According to r2SCAN ΔSCF, a complex of a beryllium-on-silicon substitution and a sulfur-on-carbon substitution (Be$_\text{Si}$–S$_\text{C}$) in 4H-SiC (4H polytype, charge 0, on the C site with 4 Si at 1.89 Å and the Si site with 4 C at 1.89 to 1.90 Å, atom: S with 1 Be at 2.12 Å and 3 Si at 2.16 to 2.17 Å, part of the defect) (remark: such values missed their lab check, which had only other elements) has a S 2p BE shift referenced to the sulfur-on-carbon defect with charge +2 of -1.34 eV, an initial-state term of ΔE$_{B}$(S 2p) (reference: S on the C site, defect charge +2) of -1.39 eV and a final-state contribution to the S 2p core-level shift relative to S on the C site in charge state +2 of 0.05 eV.
At the HSE06 ΔSCF on HSE06+D3(BJ) geometries level, an S atom (bonded to 3 W at 2.38 to 2.39 Å; 3.0 Å from the defect's centre; 1.6 Å into the monolayer WS2 from the interface) at an O dangling bond (backed by two Hf) with Cl in place of the O (charge 0; 1.0 Å into the amorphous HfO2 from the interface) in a stack of single-layer WS$_{2}$ with an amorphous HfO$_{2}$ overlayer (remark: atoms' shifts narrowly missed their lab check; one small model of the interface) shows a S 2p CLS referenced to the mean line inside the monolayer WS$_{2}$ without the defect of -0.10 eV.
According to HSE06 ΔSCF on r2SCAN geometries, a complex of a vacant sulfur site and a vacant sulfur site (Va$_\text{S}$–Va$_\text{S}$) in zinc-blende ZnS (charge 0, atom: S with 4 Zn at 2.27 to 2.37 Å, 3.8 Å from the defect) (remark: such values missed their lab check, which had only other elements) has a S 2p core-level shift relative to the perfect crystal of 0.22 eV.